Calculated properties

Formula	Space group	Case	Method	Remark	Result
zinc-blende GeSi	F-43m	Au on Ge's site, ordered model, charge -1	DFT (r2SCAN)	rough, as its electronic state depends on the k-points	off-center displacement of Au 0.05 angstrom
isolated system of one neutral rhodium atom and one neutral rhenium atom	-	lowest potential curve found, separated-atom asymptote set to zero	scalar-relativistic CCSD(T)	not checked against measurements; lacks spin-orbit coupling, which matters here	interaction energy at a separation of 1.1 Å 142.1 eV; interaction energy at a separation of 1.2 Å 85.50 eV; interaction energy at a separation of 1.3 Å 50.55 eV; interaction energy at a separation of 1.4 Å 29.08 eV; interaction energy at a separation of 1.5 Å 16.01 eV; interaction energy at a separation of 1.6 Å 8.171 eV
clean (100) surface of TiN	-	tricarbonyl(trimethylenemethane)ruthenium adsorbed on a full inhibitor layer of 3-hexyne (bound by hexyne → C6H9* + ½ H2; 2.8 per nm²), 1.78 nm² periodic slab, gas held at 10 Pa	transition-state theory on rev-vdW-DF2//r2SCAN+rVV10	not checked against measurements; its electronic state is in doubt; with estimated vibrations	log10(equilibrium coverage) of the molecularly adsorbed species at 250 °C, as a fraction of sites and with reactions neglected -11.3
Si_Ta in the outermost atomic layer of Ta(110)	-	-	r2SCAN+rVV10 on rescaled rev-vdW-DF2 geometries	the same calculation in rev-vdW-DF2 missed its lab check on pure metals	E_f(Si_Ta) with respect to solid Si and Ta -1.31 eV; energy of the impurity at this site relative to the same kind of site 4.6 Å deep (negative means more stable here) -0.68 eV